crystal  system  functional  remark  shift of the vacuum level from the unmodified surface (against the potential deep in the slab) [eV]
reconstructed (101) surface of α-cristobalite SiO2 with NH2, in which 4.9 NH2 per nm² have been replaced by F  surface area of 1.63 nm² per cell  r2SCAN+rVV10  a rebuilt layer, which a real surface needn't reach; the surface is metastable, as it has a lower form  2.09
hydroxylated m-ZrO2(001) [7.5 bridging OH nm⁻², 3.7 OH nm⁻² → F]  surface area of 1.07 nm² per cell  HSE06//r2SCAN+rVV10  -  0.74